Calculated properties

With r2SCAN+rVV10, we obtain for a (100)-oriented surface of ZnHgSe₂ [Pna2₁, #33] (outermost layer ZnHgSe2, subsurface ZnHgSe2) a tensile surface stress averaged over directions of 0.3 N/m.